| Crystal | Symmetry | System | Theory | Volume [Å³ per atom] |
|---|---|---|---|---|
| S8 Sn3 Ti1 | P3m1, no. 156 | uniaxial strain ε = -2% along [1-100] | SevenNet-l3i5+D3(BJ) (machine-learned potential) | 21.5 |